DFT results

We ran PBEsol on Cu$_{12}$AlSn$_3$ in P-6m2, no. 187 (remark: doubtful) and found that its enthalpy of mixing ΔH$_{mix}$ from the P63/mmc end members Cu$_3$Sn and Cu$_3$Al is 13.04 meV atom⁻¹.